| formula | space group | case | theory | result |
|---|---|---|---|---|
| Mg2Pd5Te | Pbam | - | r²SCAN | rigidity modulus 30 GPa; Young's modulus 84 GPa |
| Ti3Zn3C | Fd-3m | - | r²SCAN | largest site-resolved magnetic moment 0.20 μ_B; magnetisation μ_0M 0.12 T; magnitude of the spin polarization at the Fermi level 23 %; energy gain of the FM state over the most stable alternative spin configuration 4 meV per magnetic atom |
| Ba4HO | Imma | - | r²SCAN | E_f -0.94 eV per atom |
| In8Ga6O21 | P6_3/m | - | r²SCAN | density 6.75 g/cc; E_hull (compound itself excluded from the hull) 11 meV per atom; atomization energy per atom 4.68 eV per atom |
| KTlCS3 | Cc | - | r2SCAN+rVV10 | rigidity modulus 8 GPa; Young's modulus 21 GPa |
| CuScSi2O6 | C2/c | - | HSE06 | average volume per atom 11.4 Å³ per atom |
| BeCN2 | P-1 | - | HSE06 | calculated direct gap E_g^dir 3.85 eV |
| HfTiNbC3 | Imm2 | - | r²SCAN | magnetic moment per atom 0.00 μB/atom |
| CrTi4O11 | P2_1/m | - | r2SCAN+rVV10 | E_f -2.91 eV per atom |
| KNb12C6O6 | P-31m | - | r²SCAN | Wulff-shape surface energy Σγ_hkl A_hkl/ΣA_hkl 0.71 J/m²; proportion of the equilibrium particle surface occupied by the dominant facet type 71 %; equilibrium crystal shape (ECS) flatness 5.25; elongation of the crystal's equilibrium form 1; ECS sphericity 0.59; formation energy at a particle size of 5 nm -1.311 eV per atom |
| (001)-oriented KLi2P surface | Pmmn | - | r²SCAN | specific surface energy 0.41 J/m² |
| BaLa2Ni6B6C3 | I4/mmm | - | r²SCAN | density 6.71 g/cc; E_hull (compound itself excluded from the hull) 95 meV per atom; atomization energy per atom 5.77 eV per atom; electronic density of states at the Fermi level N(E_F) 0.36 per eV per atom |
| GaSiAsO6 | P312 | - | HSE06 | calculated VBM–CBM gap 4.63 eV |
| NdPt3Be2 | Pnma | - | r²SCAN | average volume per atom 16.6 Å³ per atom |
| (001)-oriented Ru2GaAlGe surface | I4mm | sites: 2 | RPA, on RPBE's structures | H adsorption energy (RPA) -0.27 eV; RPA adsorption energy of CO 0.08 eV; adsorption energy difference (H minus CO) in the random phase approximation -0.35 eV |
| HfPd5Bi2 | I4/mmm | (001) surface | r²SCAN | specific surface energy 0.13 J/m² |